{"compound": "zinc-blende ZnSe", "space_group": "F-43m", "system": "Br on Se's site, with the pure elements as reservoirs", "method": "rev-vdW-DF2 with HSE06 band edges", "remark": "not checked against measurements", "formation energy with Fermi level in mid gap [eV]": 0.26, "most stable charge with Fermi level in mid gap [e]": 1}
{"compound": "GeSi3", "space_group": "P-4m2", "system": "interstitial N, an ordered alloy, with the pure elements as reservoirs", "method": "rev-vdW-DF2 with HSE06 band edges", "remark": "a lower state may be missing; not checked against measurements", "formation energy with Fermi level in mid gap [eV]": 1.03, "most stable charge with Fermi level in mid gap [e]": 0.00}
{"compound": "ZB GaAs", "system": "interstitial carbon, chemical potentials referenced to the elemental phases", "method": "r²SCAN with HSE06 band edges", "remark": "a lower state may be missing; not checked against measurements", "formation energy with Fermi level in mid gap [eV]": 4.88, "most stable charge with Fermi level in mid gap [e]": 0.00}
{"compound": "zinc-blende GeSi", "space_group": "F-43m", "system": "Zr on Si's site, with the pure elements as reservoirs", "method": "rev-vdW-DF2 with HSE06 band edges", "remark": "not checked against measurements", "formation energy with Fermi level in mid gap [eV]": 1.76, "most stable charge with Fermi level in mid gap [e]": 0.00}
{"compound": "inverse spinel Zn2SnO4", "space_group": "P4_122", "system": "germanium dopant on a zinc site, site 4a, first shell 6 × O at 2.13 Å on average, μi = μi(elemental)", "method": "HSE", "remark": "a lower state may be missing; not checked against measurements", "formation energy with Fermi level in mid gap [eV]": -1.50, "most stable charge with Fermi level in mid gap [e]": 2, "formation energy with Fermi level at valence band top (charge +2) [eV]": -4.83}
{"compound": "CuAu-I Ga0.5Al0.5As", "system": "tin dopant on an aluminum site, ordered alloy, chemical potentials referenced to the elemental phases", "method": "HSE", "remark": "not checked against measurements", "formation energy with Fermi level in mid gap [eV]": 1.33, "most stable charge with Fermi level in mid gap [e]": 1, "formation energy with Fermi level at valence band top (charge +1) [eV]": 0.41}
{"compound": "zinc-blende GaP", "space_group": "F-43m", "system": "interstitial W, with the pure elements as reservoirs", "method": "rev-vdW-DF2 with HSE06 band edges", "remark": "a lower state may be missing; not checked against measurements", "formation energy with Fermi level in mid gap [eV]": 4.87, "most stable charge with Fermi level in mid gap [e]": 0.00}
{"compound": "tetragonal BaTiO3", "space_group": "P4mm", "system": "Cu on Ba's site, with the pure elements as reservoirs", "method": "rev-vdW-DF2 with HSE06 band edges", "remark": "the perfect host is probably unstable at 0 K; not checked against measurements", "formation energy with Fermi level in mid gap [eV]": 6.73, "most stable charge with Fermi level in mid gap [e]": 0.00}